- monoclinic HfO2 (space group P21/c), interstitial Mo, net spin 2 μB at charge +4 and 1 μB at charge +3: r2SCAN (remark: the spin is unsure; an unsure charge correction; the host also self-traps holes; such barriers missed their lab check, and real ones can be far lower) classical thermal barrier for hole capture from the 1D configuration-coordinate model, starting charge state +3 0.09 eV, nonradiative hole capture barrier in the Marcus approximation, charge state +3 before capture 0.08 eV